Computed values

crystal  symmetry  system  functional  remark  result
rutile germanium oxide  P4₂/mnm  Au substitutional on Ge, charge 0, spin 1/2, about C2h symmetry, nucleus: O with 2 Ge at 1.87 to 1.92 Å and 1 Au at 1.96 Å, 1.96 Å from the atom with the most spin, mean of 2 alike  r²SCAN on HSE06 geometries  -  quadrupole coupling eQVzz/h of ¹⁷O 10.3 MHz; net spin on the atom (in its Voronoi cell) 0.008 electrons
hafnium zirconate  Pc  complex of an interstitial H atom and an Y substitutional on Hf, polar orthorhombic phase, Hf and Zr in alternate (001) planes, charge +1, spin 1/2, about C1 symmetry, nucleus: O with 2 Zr at 2.06 to 2.36 Å, 1 Hf at 2.16 Å and 1 O at 2.34 Å, 2.34 Å from the atom with the most spin  r²SCAN on HSE06 geometries  -  quadrupole coupling eQVzz/h of ¹⁷O -5.22 MHz; net spin on the atom (in its Voronoi cell) 0.342 electrons
monoclinic HfO2  P21/c  Ca on Hf's site next to W on Hf's site, charge +1, spin 1/2, about C1 symmetry, nucleus: O with 3 Hf at 2.04 to 2.19 Å, 2.8 Å from the atom with the most spin  PBEsol on HSE06 geometries  this charge is never the stable one; the sign means little, as η is near 1  quadrupole coupling eQVzz/h of ¹⁷O -1.42 MHz
sapphire (aluminium oxide)  -  complex of a Ga substitutional on Al and a C substitutional on Al, charge 0, spin 1/2, about C1 symmetry, nucleus: O with 1 C at 1.38 Å, 2 Al at 1.95 to 2.15 Å and 1 Ga at 2.23 Å, 1.38 Å from the atom with the most spin  r²SCAN on HSE06 geometries  this charge is never the stable one  quadrupole coupling eQVzz/h of ¹⁷O -9.07 MHz; net spin on the atom (in its Voronoi cell) 0.064 electrons